Calculated properties

## Ti(0001) on AlF<sub>3</sub>(01−12)
r²SCAN+rVV10 results
remark: this method failed a lab check: a work of adhesion's change between two substrates
interface separation energy: 1.39 J/m²
work of adhesion (capped at twice the metal surface energy): 1.39 J/m²
angle of contact: 115 deg

## intermetallic Y<sub>3</sub>MgWRh<sub>4</sub> (I4mm, #107)
r2SCAN meta-GGA results
modulus of rigidity (G): 39 GPa
E: 105 GPa

## PdTe(10-10)/CrO<sub>2</sub>(110)
r²SCAN+rVV10 results
work of separation per unit area: 0.697 J/m²
shortest interatomic distance across the interface: 1.91 Å
interfacial contact potential: -1.08 eV

## Ga(111)/B<sub>6</sub>As(01-12)
r²SCAN+rVV10 results
remark: this method failed a lab check: work of separation
work of separation per unit area: 2.25 J/m²